3C-SiC (F-43m), Fe on Si's site, 3C polytype, charge +1, spin 1/2, about D2d symmetry, nucleus: Si with 4 C at 1.88 to 1.89 Å, 5.34 Å from the atom with the most spin, mean of 4 alike
functional: PBEsol on HSE06 geometries
remark: the ground state is unsure; may be spin-contaminated; not a gapped ground state in this method; the isotropic part lacks core polarization
isotropic part of the ²⁹Si hyperfine tensor: -0.47 MHz
A_dip(²⁹Si) (A∥ = A_iso + 2A_dip): -0.10 MHz